First-principles data

Calculations on NiAu3Zn6 (P2_1/m) with r²SCAN yield an average Ni Bader charge of -0.18 e, an average Au Bader charge of -0.72 e and an average Zn Bader charge of 0.39 e.

With r²SCAN, we obtain for Nb2NiSe4 (C2/m) an average Ni Bader charge of 0.60 e, an average Nb Bader charge of 1.37 e and an average Se Bader charge of -0.83 e.

Calculations on PbReO4F (C2/m) with r2SCAN+rVV10 yield an average Pb Bader charge of 1.60 e, an average Re Bader charge of 2.94 e, an average O Bader charge of -0.94 e and an average F Bader charge of -0.76 e.

With r2SCAN+U+rVV10, we obtain for Fr2VI6 (R-3m) an average Fr Bader charge of 0.83 e, an average V Bader charge of 1.45 e and an average I Bader charge of -0.52 e.

Calculations on LaAu4 (I4/mmm) with r²SCAN yield an average La Bader charge of 1.77 e and an average Au Bader charge of -0.44 e.

With r²SCAN, we obtain for CaZn17Al (R3m) an average Ca Bader charge of 1.32 e, an average Zn Bader charge of -0.11 e and an average Al Bader charge of 0.54 e.

With r²SCAN, we obtain for Ac2Fe2Ge2N (C2/m) an average Ac Bader charge of 1.71 e, an average Fe Bader charge of 0.38 e, an average Ge Bader charge of -1.27 e and an average N Bader charge of -1.64 e.

Calculations on NbCo2B (P2_1/c) with r²SCAN yield an average Nb Bader charge of 1.35 e, an average Co Bader charge of -0.30 e and an average B Bader charge of -0.75 e.